DFT results

r2SCAN+rVV10 run on Tl₂GeI₂Cl₂ [I4/mmm, No. 139] finished: nearest neighbours (Ge–Cl) = 2.57 Å, nearest neighbours (Ge–I) = 2.99 Å, nearest neighbours (Tl–I) = 3.43 Å
r2SCAN+rVV10 run on AcHIBr [R3m, No. 160] finished: nearest neighbours (Ac–H) = 2.50 Å, nearest neighbours (Ac–Br) = 3.17 Å, nearest neighbours (H–I) = 3.36 Å
GW (G₀W₀@r2SCAN) run on NiSeO4·H2O [C2/c] finished: calculated band gap = 5.7 eV
r2SCAN run on CoRh5Zn4 [P4/mmm] finished: magnetic moment = 0.0 μB per atom
r2SCAN run on EuGe₂O₅ [C2/c, No. 15] finished: formation energy = -2.2 eV per atom
r2SCAN run on chalcopyrite GaAlAs₂ finished: distance to the next valence band = 0.00 eV
r2SCAN+rVV10 run on InGa₄Te₇ [Pmn2₁, No. 31] finished: mean Bader charge (In) = 0.64 e, mean Bader charge (Ga) = 0.67 e, mean Bader charge (Te) = -0.48 e
r2SCAN run on CaCu₆As₂ [P4/mmm, No. 123] finished: states at the Fermi level per eV per atom of its element (Ca 3d) = 0.18, states at the Fermi level per eV per atom of its element (Cu 3d) = 0.12, states at the Fermi level per eV per atom of its element (As 4s) = 0.031, states at the Fermi level per eV per atom of its element (As 4p) = 0.42
r2SCAN run on LaScAg₂Sn₂ [P3m1, No. 156] finished: mean Bader basin volume (La) = 24.3 Å³, mean Bader basin volume (Sc) = 13.0 Å³, mean Bader basin volume (Ag) = 24.1 Å³, mean Bader basin volume (Sn) = 29.8 Å³
r2SCAN run on RbLiLa2O4 [Cmcm] finished: electrons per atom (filled shells, Rb 4p) = 5.9, band centre from the valence band top (filled shells, Rb 4p) = -9.82 eV, electrons per atom (filled shells, La 5d) = 1.2, band centre from the valence band top (filled shells, La 5d) = -1.57 eV, electrons per atom (filled shells, La 4f) = 0.2, band centre from the valence band top (filled shells, La 4f) = -0.74 eV
r2SCAN run on Y₂Rh₂Ge [C2/c, No. 15] finished: elastic constant (C11) = 168 GPa, elastic constant (C12) = 93.4 GPa, elastic constant (C13) = 85.3 GPa, elastic constant (C22) = 154 GPa, elastic constant (C23) = 98.6 GPa, elastic constant (C33) = 145 GPa
r2SCAN run on MgAl [I4₁/a, No. 88] finished: nearest neighbours (Al–Al) = 2.68 Å, nearest neighbours (Mg–Al) = 2.85 Å
r2SCAN run on CaBiF5 [P21/c] finished: density = 5.69 g/cm³
r2SCAN run on Mg3(BO3)2 [R-3c] finished: hole mass (in the ab plane) = 1.1 m_e, hole mass (along c) = 20 m_e
r2SCAN+rVV10 run on Tl₂AcNpSe₄ [P2/m, No. 10] finished: nearest neighbours (Np–Se) = 2.96 Å, nearest neighbours (Ac–Se) = 3.08 Å, nearest neighbours (Tl–Se) = 3.29 Å
r2SCAN run on DyAsS [Pnma, No. 62] (remark: metallic, and in good metals electrons carry most of the heat) finished: bulk over shear modulus = 1.46, longitudinal sound speed = 4.90 km/s, transverse sound speed = 2.93 km/s, mean sound speed = 3.24 km/s, Debye temperature = 352 K, minimum lattice thermal conductivity = 0.80 W/(m K)